First-principles data

[r2SCAN] a-In–Ga–Zn–O with cation ratio In:Ga:Zn = 1:3:2, O atom (bonded to 2 Ga and 1 Zn; to 3 Ga and 1 Zn without the defect; 2.89 Å from the defect) at interstitial H (charge +1; as a hydroxyl; nearest metals Zn at 2.2 Å, Zn at 2.4 Å, In at 2.6 Å, Zn at 2.6 Å and Ga at 2.9 Å) (remark: such values missed their lab check; a learned potential made the glass; the sign means little, as η is near 1): ¹⁷O quadrupolar coupling constant C_Q = -3.01 MHz, quadrupolar asymmetry = 0.93
[rev-vdW-DF2 with HSE06 band edges] AlGa₇As₈ in F4̄3m, cubic, Mn_Ga center, atomically ordered alloy, substitution at the 4a Wyckoff site, 4 neighbouring As atoms, average site–As distance 2.46 Å, atoms exchanged with the pure elements (remark: not checked against measurements): defect formation energy E^f for a mid-gap Fermi level = 1.14 eV, favored charge state for the Fermi level at the gap center = -1 e
[r2SCAN] C substituting for Si at the coincidence interface of tetragonal WSi2(110) with N-terminated TiN(111), substituting for Si 1.5 Å from the interface plane, one solute atom per 0.71 nm², matched at 4:9 surface cells, rotated by 0.2°, TiN strained by 1.2% and 0.4% (remark: not checked against measurements; an idealized interface, with no sites tried inside the TiN): energy change on moving the solute from a substitutional site in bulk WSi₂ to the segregation site = -1.57 eV
[ωB97X-D3(BJ)] gas-phase protolysis Ti(N(CH3)2)3Cp + N2H4 → Ti(N(CH3)2)3(NH2NH) + CpH: reaction entropy ΔSr (298 K, 1 bar) = 32.1 J/(mol K), ZPE contribution to the enthalpy of reaction = -9.2 kJ mol⁻¹
[HSE06] monoclinic ZrO₂, (La_Zr–La_Zr) defect complex, charge -1, spin 1/2, about C1 symmetry, nucleus: La with 7 O at 2.25 to 2.44 Å, part of the defect, 4.38 Å from the atom with the most spin (remark: this charge is never the stable one): integrated spin magnetization in the atom's Voronoi volume = 0.002 electrons, spin-up minus spin-down p occupation in the atom's PAW sphere = 0.001 electrons
[rev-vdW-DF2] one Sc atom filling a monovacancy 4.6 Å beneath the Pt(111) surface (remark: this method missed its lab check on pure metals): substitution energy of Sc for Pt relative to bulk Sc and bulk Pt = -4.28 eV
[HSE06 on r²SCAN geometries] amorphous In-Ga-Zn oxide (In:Ga:Zn = 4:1:1), O atom (bonded to 3 In; to 3 In and 1 Zn without the defect; 2.78 Å from the defect) at an O vacancy with one H 2.9 Å away (charge -1; as H on metal; the missing O was bonded to 3 In and 1 Zn; the metals nearest to the vacant site are In at 1.9 Å, In at 2.1 Å, Zn at 2.2 Å, In at 2.2 Å and In at 3.6 Å) (remark: such values missed their lab check; a learned potential made the glass; it may ionize in a larger cell; metals trap two of the electrons, and in HSE06 such forms are almost never as stable as charge +1): ¹⁷O quadrupolar coupling constant C_Q = 4.78 MHz
[r²SCAN+rVV10] Cl adatom on freestanding monolayer 2H-MoS₂ under 4% biaxial tensile strain (remark: such values missed their lab check): transition level ε(0/+) measured from the VBM = 0.12 eV, transition level ε(0/+) measured down from the CBM = 0.76 eV, (+1/0) charge transition level relative to the vacuum level = -5.78 eV, transition level ε(-/0) measured from the VBM = 0.87 eV, transition level ε(-/0) measured down from the CBM = 0.01 eV, (0/-1) charge transition level relative to the vacuum level = -5.03 eV
[r²SCAN ΔSCF] amorphous gallium-zinc oxide (5:1 Ga:Zn), O atom (neighbours Ga at 1.85 Å (which has 4 O), Ga at 1.86 Å (5 O), Ga at 1.92 Å (5 O)), quenched structure 5, no defects (remark: not checked against measurements; a learned potential made the glass): O 1s binding energy relative to the average for oxygen in the defect-free film = -0.15 eV
[transition-state theory on r²SCAN+rVV10] F-covered amorphous SiO₂ (4.1 F atoms/nm²), ligand transfer F* + HCOOH → HCOO* + HF, which hands HCOO to a top Si atom (originally bonded to 3 O and 1 F), surface unit cell of 1.45 nm² (remark: this method missed its lab check on barriers; one patch of a glass that a learned potential made; the products lie above the transition state; the surface is metastable, as it has a lower form): lg(r/s⁻¹) per free surface site at 150 °C, starting from the gas at a pressure of 1 Torr = -4.5, lg(r/s⁻¹) per free surface site at 250 °C, starting from the gas at a pressure of 1 Torr = -3.5, lg(r/s⁻¹) per free surface site at 350 °C, starting from the gas at a pressure of 1 Torr = -2.8, log10 of the unimolecular rate constant in s⁻¹ at 150 °C, adsorbed state to transition state = 0.0, log10 of the unimolecular rate constant in s⁻¹ at 250 °C, adsorbed state to transition state = 2.1, log10 of the unimolecular rate constant in s⁻¹ at 350 °C, adsorbed state to transition state = 3.6
[r2SCAN] Si3Ge (P-4m2) with N on 2.08% of the Ge sites (2.5×10²⁰ cm⁻³), ordered alloy, periodic array of neutral dopants, at the undoped r2SCAN lattice, site symmetry m, no spin-orbit coupling (remark: not checked against measurements; another form is close in energy, and other methods may prefer it): projection of the CBM state onto N = 2.6 %, CBM exchange splitting ΔEex (minority − majority) = -0.113 eV
[r²SCAN+rVV10//rev-vdW-DF2] reaction Si2H6* → 2 SiH3* on Ni-terminated δ-Ni2Si(100) (axes b < a < c) precovered with 2.9 CH2CHCH2 per nm², 1.05 nm² surface supercell (remark: not checked against measurements; the layer rearranges into a higher form than its reference, and a lower one may exist; it may split as it lands): reaction energy E_rxn, non-interacting separate adsorbates = -0.51 eV